Calculated properties

Calculations on a surface O atom (bonded to Ga and 2 Zn; 2.8 Å below the adsorbate-free surface's top heavy atom) beside intact adsorbed pyridine on amorphous InGaZnO₄ surface at a coverage of 6.9 OH per nm² (coverage 0.86 per nm²) with r²SCAN on r²SCAN+rVV10 geometries (remark: one small patch, and a learned potential made the glass; the surface is metastable, as it has a lower form; a bond of the surface opens) yield a Bader charge of O (ground state) of -1.27 e and a Bader charge of O (with the core hole, counting its charge) of -0.78 e.
With r2SCAN, we obtain for interstitial O next to interstitial O in monoclinic ZrO2 [P21/c] (charge +2) a Bader charge of O (one atom 0.5 Å from the defect's centre) of -0.70 e, a Bader charge of O (one atom 1.9 Å from the defect's centre, the lower in value of 2 sorts there) of -0.70 e, a Bader charge of O (one atom 1.9 Å from the defect's centre, the higher in value of 2 sorts there) of -0.17 e, a Bader charge of Zr (mean over 2 atoms 2.2 Å from the defect's centre) of 2.65 e, a Bader charge of O (one atom 2.6 Å from the defect's centre) of -1.35 e and a Bader charge of O (one atom 2.7 Å from the defect's centre) of -0.69 e.
With r²SCAN on r²SCAN+rVV10 geometries, we obtain for an O atom (bonded to 3 Rh of the surface) of reacted O3 (split into O (on Rh) and O2 (on Rh)) on bare Rh(111) surface (coverage 1.01 per nm²) (remark: other products may be lower) a Bader charge of O (ground state) of -0.74 e, a Bader charge of O (with the core hole, counting its charge) of -0.61 e and an adsorbate's gain of Bader electrons with the core hole (which overstates the charge transfer) of 0.88.
Calculations on N in an interstitial position in quartz (silicon dioxide) [P3₂21] (charge -1, atom: O with 1 N at 1.46 Å and 1 Si at 1.83 Å, part of the defect) with r2SCAN yield a Bader charge of O (ground state) of -0.92 e and a change in the Bader charge of O (from the perfect crystal) of 0.70 e.
With r2SCAN, we obtain for C substituting for Al in corundum (aluminum oxide) (charge -1) a Bader charge of O (mean over 3 atoms 1.4 Å from the defect's centre) of -1.40 e, a Bader charge of O (mean over 3 atoms 2.7 Å from the defect's centre) of -1.64 e, a Bader charge of Al (one atom 2.8 Å from the defect's centre) of 2.50 e, a Bader charge of Al (mean over 3 atoms 2.9 Å from the defect's centre) of 2.51 e, a Bader charge of Al (one atom 3.0 Å from the defect's centre) of 2.51 e and a Bader charge of O (mean over 3 atoms 3.0 Å from the defect's centre) of -1.67 e.
Calculations on O on N's site at the I2 stacking fault on (0001) in InN [P63mc] (charge +1) with r2SCAN yield a Bader charge of O (on the site nearest the fault plane) of -1.30 e, a distance from O to its nearest atom (on the site nearest the fault plane) of 2.235 Å, a Bader charge of O (far from the fault) of -1.31 e and a distance from O to its nearest atom (far from the fault) of 2.233 Å.
Calculations on P substituting for O in bixbyite indium(III) oxide [Ia-3] (charge +1, atom: O with 1 P at 1.70 Å and 2 In at 2.21 to 2.23 Å, 1.7 Å from the defect) with r2SCAN yield a Bader charge of O (ground state) of -1.41 e and a change in the Bader charge of O (from the perfect crystal) of -0.12 e.
With r2SCAN, we obtain for an O atom (bonded to 2 Hf at 2.02 to 2.07 Å and 1 Zr at 2.14 Å; 3.5 Å into the orthorhombic Hf0.5Zr0.5O2 from the electrode's outer plane that the polarization points away from) in a stack of TiN(111)/o-Hf₀.₅Zr₀.₅O₂/TiN(111) capacitor (remark: one small model of the interface; the stack's own moments are left out) a Bader charge of O (ground state) of -1.35 e and a gain of electrons on the atom with a core hole (in the bands within about 1 eV of the Fermi level) of 0.00.
With r2SCAN, we obtain for C on O's site next to Ge on Ga's site in beta-Ga2O3 [C2/m] (charge -1, on the O site with 4 Ga at 1.87 to 2.07 Å and the Ga site with 4 O at 1.84 to 1.87 Å) a Bader charge of O (mean over 2 atoms 2.3 Å from the defect's centre) of -1.30 e, a Bader charge of O (one atom 2.4 Å from the defect's centre) of -1.31 e, a Bader charge of Ga (one atom 2.5 Å from the defect's centre) of 1.81 e, a Bader charge of Ga (mean over 2 atoms 2.6 Å from the defect's centre) of 1.84 e, a Bader charge of O (mean over 2 atoms 3.0 Å from the defect's centre) of -1.31 e and a Bader charge of O (mean over 2 atoms 3.1 Å from the defect's centre) of -1.30 e.
With r2SCAN, we obtain for Ag substituting for Hf in monoclinic hafnia [P2₁/c] (charge -1, atom: O with 1 Ag at 1.96 Å and 2 Hf at 2.03 to 2.16 Å, 2.0 Å from the defect) a Bader charge of O (ground state) of -1.11 e and a change in the Bader charge of O (from the perfect crystal) of 0.18 e.
With r2SCAN, we obtain for an O atom (bonded to 1 H at 0.97 Å, 1 Ti at 2.20 Å and 2 Hf at 2.33 to 2.35 Å; bonded to the added H; 2.1 Å into the amorphous HfO2 from the electrode's outer plane) at H on O's site (2.6 Å into the amorphous HfO2 from the electrode's outer plane) in a stack of amorphous HfO₂ layer between (001)-oriented TiN electrodes with an additional 5.2 oxygen atoms per square nanometre (remark: one small model of the interface; the stack has a lower, rebuilt form; atoms move off their sites) a Bader charge of O (ground state) of -1.32 e and a gain of electrons on the atom with a core hole (in the bands within about 1 eV of the Fermi level) of 0.00.
Calculations on an O atom (in C5MoO5; bonded to C; O-C 1.14 Å) of reacted Mo(CO)6 (split into C5MoO5 (on Si) and CO (on Si)) on p(2×2) asymmetric-dimer reconstruction of clean Si(100) (coverage 0.85 per nm²) with r²SCAN on r²SCAN+rVV10 geometries (remark: other products may be lower) yield a Bader charge of O (ground state) of -1.14 e.
Calculations on an O atom (in OH; bonded to H, and to Al and Ni of the surface; donating an H bond to O) of reacted acetic acid (split into C2H3O (on Al and Ni) and OH (on Al and Ni)) on bare (110) face of NiAl (coverage 1.08 per nm²) with r²SCAN on r²SCAN+rVV10 geometries (remark: other products may be lower) yield a Bader charge of O (ground state) of -1.41 e, a Bader charge of O (with the core hole, counting its charge) of -0.93 e and an adsorbate's gain of Bader electrons with the core hole (which overstates the charge transfer) of 0.44.
With r²SCAN on r²SCAN+rVV10 geometries, we obtain for a surface O atom (bonded to 3 Mo, and to Hf of the adsorbate; 0.2 Å above the adsorbate-free surface's top heavy atom; one of 2 alike) beside intact adsorbed HfCp(NMe2)3 on Mo(110), with half a layer of O in threefold hollows (2×1) (coverage 0.89 per nm²) (remark: at best metastable, as a reacted form is lower) a Bader charge of O (ground state) of -1.19 e and a Bader charge of O (with the core hole, counting its charge) of -0.80 e.
With r2SCAN, we obtain for the complex formed by C substituting for O and C substituting for O in monoclinic HZO [Pc] (polar orthorhombic phase, Hf and Zr in alternate (001) planes, charge +2, on the O site with 2 Hf at 2.04 to 2.13 Å and 1 Zr at 2.17 Å and the O site with 2 Hf at 2.04 to 2.14 Å and 1 Zr at 2.17 Å) (remark: leaves out electrons in basins with no nucleus) a Bader charge of O (one atom 3.6 Å from the defect's centre) of -1.32 e, a Bader charge of Hf (one atom 3.6 Å from the defect's centre) of 2.63 e, a Bader charge of O (one atom 3.7 Å from the defect's centre) of -1.31 e, a Bader charge of O (mean over 2 atoms 3.9 Å from the defect's centre) of -1.32 e, a Bader charge of O (one atom 4.6 Å from the defect's centre) of -1.32 e and a Bader charge of O (one atom 5.2 Å from the defect's centre) of -1.33 e.
Calculations on an O atom (in OH; bonded to H, and to Ir of the surface) of reacted EtCOOH (split into C3H5O (on Ir and O) and OH (on Ir)) on Ir(111)-(2×2) with 0.25 ML of O in fcc sites (coverage 0.98 per nm²) with r²SCAN on r²SCAN+rVV10 geometries (remark: other products may be lower) yield a Bader charge of O (ground state) of -1.04 e, a Bader charge of O (with the core hole, counting its charge) of -0.75 e and an adsorbate's gain of Bader electrons with the core hole (which overstates the charge transfer) of 0.57.